Calculated properties

formula, symmetry, functional, result
Al2B2N3As, Amm2, PBEsol, electronic DOS in a window of about ±0.2 eV centered on the Fermi energy 0.130 states/eV per atom
AlCoIrTi, Pmmm, PET-OMat-S (machine-learned potential), lowest Γ-point phonon frequency excluding acoustic modes (imaginary reported as negative) 138.0 cm^-1
HfSiC₂, P6₃mc, SevenNet-0 (machine-learned potential), atomic volume 12.8 A^3/atom
Ba2SbF, P4/mmm, SevenNet-0 (machine-learned potential), atomic volume 36.2 A^3/atom